Simulation summary

Calculations on the gas-phase dissociation Mo(O)H → MoH + O with B2GP-PLYP-D3(BJ)//ωB97X-D3(BJ) (remark: not checked against measurements) yield a bond dissociation energy at 0 K of 6.07 eV.
With LAK, we obtain for an O vacancy in a stack of orthorhombic Hf0.5Zr0.5O2 between TiN(111) electrodes (1.1 Å from the outermost atomic plane of the electrode at interface 1, coordinated by 3 Ti and 1 Zr, 6.3×10¹³ cm⁻²) (remark: one site in one model; not checked against measurements) an E^f at E_F of the metal electrode, vs. O₂ molecules of 5.58 eV, an energy cost of moving oxygen from this site to an interstitial site deep in the electrode (negative when favourable) of 7.09 eV, an energy to transfer this site's O onto an already vacant N site of the electrode (negative if energetically favourable) of 0.82 eV and a segregation energy of this site's O to the nearer interface (negative = segregation favored) of -0.25 eV.
Calculations on a neutral C atom on Si's site in (2×1) phase of Cl-covered Si(001) (periodic surface cell, 2.36 nm²) with rev-vdW-DF2//r2SCAN+rVV10 (remark: r2SCAN+rVV10 missed its lab check) yield a ΔE_seg (L9 → L1, surface layer), <0 favourable of 0.76 eV, a ΔE_seg (L9 → L2), <0 favourable of -0.48 eV, an E_seg, 9th → 3rd layer, between dimer rows (negative if favorable) of 0.35 eV, a layer-9-to-layer-3 segregation energy, beneath-dimer-row position, negative values favour segregation of -0.42 eV, a segregation energy from the ninth to the fourth atomic layer (between the dimer rows), negative if favourable of 0.24 eV and an E_seg(9→4), site below a dimer row, negative = favourable of -0.38 eV.
With HSE06 on r2SCAN+rVV10 geometries, we obtain for a 5-layer stack of WSe2 in AbA BcB CbC BaB AbA stacking (sites lettered from the bottom, anions in capitals) (remark: not checked against measurements) a calculated energy band gap of 1.6 eV.
With DFT-HSE06, we obtain for H_i in a-InGaZnO₄ (averaged over sites) (remark: a learned potential made the glass; not checked against measurements; the RPA puts such levels lower in energy) a (+1/-1) CTL below the CBM (hydridic H only at charge -1) of -0.90 eV.
With r2SCAN+rVV10//rev-vdW-DF2, we obtain for a (1 1 1)-oriented surface of orthorhombic TiSi (titanium monosilicide) (Pnma) (outer planes as cut: Ti/Si/Si/Ti at depths of 0.0/0.6/1.0/1.6 Å, axes: 6.5 × 3.6 × 5.0 Å) (remark: not checked against measurements) a work function Φ of 3.5 eV.
Calculations on MoO₂Cl₂ adsorbed on the bare (0001) facet of Ti (coverage 0.84 × 10¹⁴ cm⁻², molecular state) with rev-vdW-DF2 (remark: the program warned about an electronic state; partly dissociated, with a bond stretched by over 18%) yield a length of the shortest adsorbate-to-surface Mo-Ti bond of 2.45 Å.
With ωB97M(2)//PBE0-D3(BJ), we obtain for gaseous Co(acac)2 (acac: acetylacetonato) an energy of the doublet relative to the quartet of 10.4 kJ/mol.
Calculations on wz-GaN with a cation-site Sc concentration of 41.7% (uniform switching path through layered-hexagonal, (0001) film, ε_biax = -1%, one quasirandom Ga₂₈Sc₂₀N₄₈ cell) with DFT (LDA) yield a c-axis spontaneous polarization, half the polarization change on switching of 119.0 μC/cm².
With r2SCAN+rVV10, we obtain for BMe3 adsorbed on bare TiN(100) (coverage 0.86 × 10¹⁴ cm⁻², molecular state) (remark: this method missed its lab check) a binding energy to the surface (negative if bound) of -1.04 eV.
Calculations on the aqueous cleavage of the Ge-Si bond of GeH-Si at a corner of a ten-atom cage cut from silicon and capped with H, as on a (111) face, with Si elsewhere (a cluster model of SiGe) by HF2⁻ (3 further explicit waters, etchant at 1 mol/L, direct path with no adduct) with LC-ωPBE-D3(BJ)/SMD//B3LYP-D4 (remark: this method missed its lab check; ωB97M-V's barriers for Ge and SiGe are far above those from measured etch rates) yield an overall free-energy barrier ΔG‡ (25 °C, largest climb from the reactants or any earlier minimum) of 188.9 kJ/mol and a log10(k_Eyring/s⁻¹) per bond at 25 °C with 1 mol/L etchant of -20.3.
With r2SCAN on r2SCAN+rVV10 geometries, we obtain for a surface Y atom (bonded to 5 O, and to N of the adsorbate; 1.1 Å below the adsorbate-free surface's top heavy atom) beside the adsorbed product of the step OH* + aniline → NHPh* + H2O on surface-hydroxylated bixbyite-structured Y₂O₃(111) bearing 3.1 bridge-bonded OH per nm² (coverage = 0.52/nm2) (remark: the product may have lower forms) a Bader effective charge of yttrium in the ground state of 2.21 e and an atoms-in-molecules (AIM) charge on Y with the core vacancy present and its charge counted of 2.52 e.
Calculations on a cluster of 3 Ru atoms on the clean (100) surface of distorted cubic TaN (no reaction with the surface) with DFT-PBEsol (remark: the same calculation in r2SCAN+rVV10 missed its lab check; a soft, vacancy-free slab, unlike the real crystal) yield an energy of the heaped or upright form less the flat-lying form of 1.35 eV.
Calculations on the gas-phase oxidative addition IrCp(CO) + HCl → IrHCpCl(CO) with r2SCAN-D4//ωB97X-D3(BJ) (remark: the same calculation in ωB97M-V missed its lab check on transition metals' reaction enthalpies; strong spin-orbit coupling is left out) yield a 298 K reaction enthalpy of -230.3 kJ/mol.
With RPBE//rev-vdW-DF2, we obtain for the bond scission of adsorbed RhH(PF₃)₂ that gives Rh(PF₃)₂* and H* on rhodium (111) (remark: a bond is so stretched that an adsorbate may be little more than its pieces; a ligand is bound by another atom than usual; the top lies below the separated reactants or products) an E_TS − E_IS, with the adsorbed reactant as initial state of -0.01 eV.
With r2SCAN+rVV10, we obtain for HfO₂ in space group Pca2₁ (No. 29) (biaxial strain 0% in the (011) film plane, domain-wall-free switching along the path that swaps polar and spacer layers) a transition-state cell volume normalised by the number of cation sites of 33.26 Å^3 and a calculated energy band gap (at the transition state) of 5.3 eV.
Calculations on gaseous CH3CHCH with ωB97M-V//ωB97X-D3(BJ) (remark: not checked against measurements) yield an adiabatic ionisation potential (AIP) for forming the rearranged cation of 7.16 eV.
Calculations on CH₃CCH adsorbed on the Mo/N-terminated (001) surface of β-Mo₂N with r2SCAN+rVV10//rev-vdW-DF2 (remark: the same calculation in rev-vdW-DF2 missed its lab check) yield a ΔE_ads (negative for stable adsorption) of -3.00 eV and a formation energy (reference species: CH₄(g), H₂(g)) of 2.30 eV.
Calculations on an O atom (bonded to 3 In; to 4 In without the defect; 2.91 Å from the defect) at interstitial H (charge -1; as H on metal; nearest metals In at 2.0 Å, In at 2.0 Å, In at 2.8 Å, In at 2.9 Å and In at 3.0 Å) in amorphous In-Ga-Zn-O (In:Ga:Zn = 3:1:1) with DFT-r2SCAN (remark: not checked against measurements; a learned potential made the glass; usually not the lowest form at this charge; includes a lasting rearrangement of the glass; without the cell's charged background, about 0.2 eV higher per unit of positive charge; with the core hole its sign may differ) yield an O 1s XPS binding energy shift (initial-state approximation) referenced to the mean of all O sites in the defect-free film of -0.37 eV and an initial-state O 1s core-level binding energy shift relative to the same atom in the defect-free structure of -0.41 eV.
With PBE0-D3(BJ)//ωB97X-D3(BJ), we obtain for the gas-phase dissociative electron attachment e⁻ + Zr(NMe2)2(OH)2 → Zr(NMe2)(OH)2⁻ + NMe2 (remark: not checked against measurements) a 0 K thermochemical threshold energy of 3.38 eV.
With ωB97M-V//r2SCAN+rVV10, we obtain for the reaction Hf* + 4 F* + 3 C2H6(g) → Hf vacancy + HfF(C2H5)3(g) + 3 HF(g) at a top Hf atom (originally bonded to 6 F) on amorphous HfF₄ (1.39 nm^2 surface supercell) (remark: r2SCAN+rVV10 missed its lab check on which materials etch; one site of one small amorphous model) an energy change of the overall reaction per etched atom of 10.37 eV.
Calculations on gaseous SiCl2(OiPr)⁻ (singlet, anion of: dichloro(isopropoxo)silicon) with ωB97X-D3(BJ) yield a Hirshfeld charge of the silicon atom of 0.01 e, a Hirshfeld charge on each Cl atom of -0.33 e and a Hirshfeld (stockholder) charge of the isopropoxy moiety of -0.34 e.
Calculations on an O atom (bonded to 3 In and 1 Ga; 3.93 Å from the defect) at an O vacancy holding one H (charge +1; as H on metal; the missing O was bonded to 2 In and 1 Ga; nearest metals Ga at 1.9 Å, In at 2.0 Å, In at 2.1 Å, Ga at 3.4 Å and In at 3.6 Å) in non-crystalline In-Ga oxide of metal composition In:Ga = 2:1 with LAK on r2SCAN geometries (remark: such values missed their lab check; a learned potential made the glass) yield a nuclear quadrupole coupling constant C_Q of ¹⁷O of 2.91 MHz.
With optB88-vdW//rev-vdW-DF2, we obtain for SiH3OC(CF3)(CHC(CF3)(O)) adsorbed on Cu(111) (remark: the same calculation in rev-vdW-DF2 missed its lab check) a ΔE_ads (negative for stable adsorption) of -0.95 eV and an E_form relative to H₂O, CH₄, SiH₄, HF and H₂ gases of 8.27 eV.
Calculations on monolayer SnTe in the SnS structure (under +4% uniaxial strain along the armchair direction, zigzag lattice constant fixed, relaxed from a polar initial structure) with DFT-PBEsol (remark: not checked against measurements) yield an energy of the valence band top measured from the vacuum level above of -4.147 eV and a vacuum-aligned CBM (top-side vacuum reference) of -3.578 eV.
Calculations on an O atom (in C6O6W; bonded to C, and to Si of the surface) of reacted W(CO)6 (inserted into a surface Si-N bond) on amorphous Si3N4 with 4.3 NH2 and 4.3 NH per nm² (coverage 0.86 per nm²) with r2SCAN ΔSCF on r2SCAN+rVV10 geometries (remark: its lab check passed, but had no case like this; one small patch, and a learned potential made the glass; the surface is metastable, as it has a lower form; other products may be lower) yield an O 1s core-electron binding energy (CEBE) from the adsorbate-free substrate's vacuum level on a scale anchored to one measured line of 536.15 eV.
Calculations on brookite TiO2 with 1 Al for Ti and 1 Sb for Ti in 8 formula units (most stable configuration found, fully relaxed cell, P1 symmetry) with HSE06 on r2SCAN+rVV10 geometries (remark: not checked against measurements; the brookite cell's phonons weren't tested) yield a calculated energy band gap of 4.1 eV.
With rev-vdW-DF2, we obtain for the band of the torsion of CH3 bonded to C (mixed with the skeletal bend at N bonded to two C and Hf; 2 modes per cell) at the reacting site after the step O-H* + Hf(NEtMe)4 → O-Hf(NEtMe)3* + HNEtMe on OH/H-terminated Ge(100)-(2×1) (one of each per dimer, all OH on the same side of the dimer row) (supercell cross-section 1.3 nm²) (remark: the product may have lower forms) an intensity-weighted mean harmonic frequency of 307 1/cm.
With r2SCAN + defect scattering theory, we obtain for P on Al's site in Al (Fm-3m) a specific residual resistivity (dilute limit) of 2.44 μΩ cm per at.%.
Calculations on CH₂CHCH₂-precovered Mo(110) (2.7 CH₂CHCH₂ per nm²) with adsorbed NH₂NH (cell cross-section 1.12 nm^2) with rev-vdW-DF2 (remark: this method missed its lab check on clean surfaces) yield a formation energy (reference species: NH₃(g), H₂(g)) of 0.05 eV and a ΔΔE_ads vs. clean surface (positive = weaker binding) of 0.43 eV.
Calculations on interstitial Li in zinc-blende BP (F-43m) (charge +1) with DFT-HSE06 yield an interatomic separation r(Li-B) for the 4 B atoms closest to Li of 2.01 Å, a k_stretch(Li–B) for the 4 nearest B atoms of 4.3 eV/Å², an interatomic separation r(Li-P) for the 6 P atoms closest to Li of 2.31 Å and a k_stretch(Li–P) for the 6 nearest P atoms of 3.3 eV/Å².
With DFT-r2SCAN, we obtain for C on N's site next to C on N's site in Si2N2O (Cmc21) (charge +2, C1 symmetry, atom: one of the defect's two C, with 1 C and 3 Si as neighbours) (remark: the structure may be metastable in r2SCAN) a largest principal self-force constant with all other atoms frozen of 42.5 eV/Å², a second-largest eigenvalue of the single-atom Hessian (all other atoms frozen) of 23.5 eV/Å² and a minimum principal value of the onsite force-constant tensor Φ_ii (all other atoms clamped) of 11.5 eV/Å².